Simulation summary

crystal; symmetry; system; observed; theory; remark; electron work function [eV]
Be₂GaTi₃(101̄0) surface; P3̄m1, No. 164; 3.7 Å thick; -; DFT-PBEsol; -; 3.68
Ru₂FeSn(1 1 0) surface; Fm3̄m, No. 225; 4.3 Å thick; -; DFT-PBEsol; -; 4.67
Cr₂CN(0001) surface; P3̄m1, No. 164; 8.1 Å thick; -; DFT-PBEsol; doubtful; 4.22
MnCoPtNi; -; (110) thin film, ≈8-Å-thick layer with the outermost Mn substituted by W, indices in the ordered crystal's lattice basis; -; DFT (r2SCAN); -; 5.11
TaWS₄; Cm, No. 8; atomically thin sheet, 1 monolayer; -; rev-vdW-DF2; -; 5.92
FeSi-type PtAl(0 0 1) surface; -; 9.8 Å thick; -; DFT-PBEsol; -; 4.58
LiAg₂Cd(1 1 0) surface; Fm3̄m, No. 225; 4.6 Å thick; -; DFT (r2SCAN); -; 3.71
TaNb₃N₄(1 0 0) surface; Imm2, No. 44; 4.4 Å thick; -; DFT (r2SCAN); -; 4.08
tungsten mononitride(101̄0) surface; P6₃mc, No. 186; 5.0 Å thick; WN (phase not stated): work function 5 eV (capacitor top electrode material); DFT (r2SCAN); -; 4.86
tantalum pentoxide; -; (010) thin film, t ≈ 13 Å, outermost O atoms replaced with Se; -; DFT (r2SCAN); -; 4.40
fluorite-type cobalt disilicide(1 1 1) surface; Fm3̄m, No. 225; 6.2 Å thick; CoSi2 (Fm-3m): work function 4.62 eV (polycrystal); AM05; -; 5.08
eta-AuSn₄(0 0 1) surface; Ccce, No. 68; 9.8 Å thick; -; optB88-vdW; -; 4.45